* Ga(CH3)F2···HF precursor complex on the gas-phase protolysis pathway to GaF3 + CH4, 2S+1 = 1: PBE0-D3(BJ)//ωB97X-D3(BJ) (remark: not checked against measurements) enthalpy relative to the separated reactants at 298 K -44.8 kJ mol⁻¹
* a-InGaO (In:Ga = 2:1), Ga atom (bonded to 4 O; 2.15 Å from the defect) at an O vacancy (charge +2; the missing O was bonded to 3 Ga; nearest metals Ga at 2.2 Å, Ga at 2.5 Å, Ga at 2.6 Å, Ga at 2.8 Å and Ga at 3.1 Å): r2SCAN meta-GGA (remark: such values missed their lab check; a learned potential made the glass; the structure isn't a minimum in HSE06) ⁷¹Ga quadrupolar coupling constant C_Q -15.1 MHz, quadrupole asymmetry parameter η 0.57
* silicon dangling bond bonded to three N with P substituted for the silicon atom, near the interface of Si3N4 on the polar faces of Al0.25Ga0.75N, Si3N4/Al0.25Ga0.75N interface #2 (N-polar, (000-1)), 5.1 Å on the amorphous Si3N4 side: HISS (remark: one site in one model; not checked against measurements) passivation reaction energy (negative if exothermic) exchanging atoms with black P and Si (Fermi level at mid-gap of Al0.25Ga0.75N) -0.16 eV
* layered hexagonal (held flat) Al0.75Sc0.25N with Hf on 6.25% of the cation sites and compensating vacancies on 2.08% of the cation sites, clamped to the wurtzite phase's (0001) plane at -3% biaxial strain, one quasi-random Al32Sc12Hf3N48 cell: r²SCAN+rVV10 (remark: not checked against measurements) energy relative to the wurtzite film 388.5 meV per formula unit
* reaction N2H4* → NH2NH* + H* on Ir(211) precovered with 1.6 hfac per nm², 1.82 nm² cell, hfac: hexafluoroacetylacetonate: harmonic transition-state theory on optB88-vdW//rev-vdW-DF2 (remark: the same calculation in rev-vdW-DF2 missed its lab check on clean surfaces' barriers; any barrier to entering the layer is left out) log₁₀ of the reaction probability per gas-surface collision at 300 °C, without blocking by the layer 0.0
* ionization equilibrium [Ca(C2H3O2)(H2O)6]⁺ ⇌ H⁺ + [Ca(C2H3O2)(OH)(H2O)4] + H2O in aqueous media, ligand, in any protonation state: acetate: ωB97M-V/C-PCM//B3LYP-D4 with no outer waters and a literature proton hydration energy (remark: the same calculation in ωB97M-V/SMD missed its lab check) acid ionization constant (pK_a) at 25 °C 14.3
* elementary step Si3H8* → SiH3SiHSiH3* + H* on Mo3Si(110) (Si termination) with N(CH3)2 pre-adsorbed at 3.7 per nm², A = 1.35 nm²: harmonic transition-state theory on optB88-vdW//rev-vdW-DF2 (remark: the same calculation in rev-vdW-DF2 missed its lab check on clean surfaces' barriers; the layer rearranges into a higher form than its reference, and a lower one may exist; the search may have missed a lower arrangement of the layer) log₁₀ of the reaction probability per gas-surface collision at 300 °C, without blocking by the layer 0.0
* fluorine-passivated α-Al2O3(0001) with 15.3 fluorine atoms per nm², ligand transfer F* + AlCl(CH3)2 → CH3* + AlFCl(CH3), which hands CH3 to a top Al atom (originally bonded to 3 O and 3 F; already with 2 CH3 in place of as many F), cell area 1.37 nm²: ωB97M-V//r²SCAN+rVV10 (remark: not checked against measurements) pre-reaction adsorption energy, negative for a bound state -0.50 eV
* amorphous InGaZnO4 slab bearing 6.9 OH per square nanometer of surface, band of the Si-H stretch of SiH3 bonded to O (the 2nd highest in wavenumber of 3 such; one mode per cell) at the reacting site before the step O-SiH3* + H2O → O-SiH2(OH)* + H2 (earlier: SiH3(NiPr2) binds at O-H and loses NiPr2 as HNiPr2), simulation cell of 1.2 nm²: rev-vdW-DF2 (remark: one small patch, and a learned potential made the glass) avg. bond length (stretching bonds) 1.502 Å
* the reaction Ni(EtCp)2* → Ni(EtCp)* + (EtCp)* on Al/Ni-terminated NiAl(110) precovered with 11.0 H per nm², 1.64 nm² cell: harmonic transition-state theory on r²SCAN+rVV10//rev-vdW-DF2 (remark: the same calculation in rev-vdW-DF2 missed its lab check on clean surfaces' barriers; may be too fast, as any rise to the separated fragments isn't counted) log10 of the forward rate coefficient in s⁻¹ at 200 °C 3.0, log10 of the forward rate coefficient in s⁻¹ at 300 °C 4.5, log10 of the forward rate coefficient in s⁻¹ at 400 °C 5.5
* the reaction Si(CH3)2(N(C(CH3)(NCH(CH3)2))(CH(CH3)2))* → Si(CH3)(N(C(CH3)(NCH(CH3)2))(CH(CH3)2))* + CH3* on Co(0001): harmonic transition-state theory on rev-vdW-DF2 (remark: this method missed its lab check on barriers) log10 of the forward rate coefficient in s⁻¹ at 200 °C 4.7, log10 of the forward rate coefficient in s⁻¹ at 300 °C 5.9, log10 of the forward rate coefficient in s⁻¹ at 400 °C 6.8, log10 of the reverse rate coefficient in s⁻¹ per surface site at 300 °C, for unit coverages of the reacting species 2.7
* amorphous In-Ga-Zn oxide (In:Ga:Zn = 1:3:2), Zn atom (bonded to 4 O; 2.92 Å from the defect) at an O vacancy (charge +2; the missing O was bonded to 1 In and 2 Ga; nearest metals Ga at 2.4 Å, In at 2.5 Å, Ga at 2.5 Å, Zn at 2.9 Å and Zn at 3.3 Å): HSE06 on r²SCAN geometries (remark: such values missed their lab check; a learned potential made the glass) C_Q(⁶⁷Zn) 10.5 MHz
* 2H-AlN, Ca–Ca defect pair (Ca_{Al}–Ca_{Al}), charge 0, spin 1, about C1 symmetry, nucleus: Al with 4 N at 1.85 to 1.95 Å, 4.93 Å from the atom with the most spin: DD-PBE0 on HSE06 geometries quadrupole coupling constant CQ(²⁷Al) 9.93 MHz, Voronoi spin population of the atom -0.001 electrons
* t-Hf0.5Zr0.5O2:Zn (P42/nmc) with 3.12% Zn on the cation sublattice and 1.56% charge-compensating V_O on the O sublattice, on a (001) polar-phase template at +2% epitaxial strain, in its own energetically favored orientation, one Zr16Hf15ZnO63 quasirandom configuration: r²SCAN+rVV10 (remark: the tetragonal cell is distorted, and is tetragonal only on average) ECN(Zn) 3.6, average bond distance of Zn to its bonded neighbors 1.962 Å
* loss of one F atom from adsorbed RhF6 to the Rh(111) surface, leaving RhF5* and F*, at a silicon precoverage of 9.9 atoms per nm², A = 1.01 nm²: harmonic transition-state theory on rev-vdW-DF2 (remark: this method missed its lab check on clean surfaces' barriers; an adsorbed state may be short-lived; it may split as it lands; may be too fast, as any rise to the separated fragments isn't counted; further bonds break past the saddle) log10 of the forward rate coefficient in s⁻¹ at 200 °C 12.7, log10 of the forward rate coefficient in s⁻¹ at 300 °C 12.7, log10 of the forward rate coefficient in s⁻¹ at 400 °C 12.8
* H-passivated Si(110) (one H per top-layer Si), one impact of a neutral 25 eV Ar atom, normal incidence, aimed 0.1 Å from the highest Si atom, on a line passing 0.91 Å from an H 1.2 Å above the top and 0.10 Å from an Si at the top, slab at 0 K, depths below the host's highest atom, negative above it: r²SCAN molecular dynamics (remark: one trajectory, not a mean) potential energy change at 58.4 fs 11.26 eV, potential energy change at 92 fs 16.85 eV, potential energy change at 153.1 fs 17.55 eV, potential energy change at 189.8 fs 14.82 eV, potential energy change at 227.1 fs 15.19 eV, potential energy change at 292.1 fs 14.44 eV